Simulation summary

## C_i near the SiO2/4H-SiC(0001) and (000-1) interfaces (structure model 3), 5.0 Å deep in a-SiO2 on C-face 4H-SiC (000-1), interface 2, bonded to 1 O and 1 Si in charge state +2, to 1 O and 2 Si in charge state -2
hybrid DFT (HSE06) results
remark: one site in one model; one charge is only metastable; includes a wider rearrangement of the stack; the defect moves or rebonds away from this site; this method missed its lab check
ε(-1/-2) − E_VBM, 4H-SiC: 4.53 eV
depth of the -1/-2 charge transition level below the conduction band edge of 4H-SiC: -1.40 eV
-1/-2 trap level above the valence band edge of amorphous SiO2: 7.03 eV
E_CBM(a-SiO2) − ε(-1/-2): 0.44 eV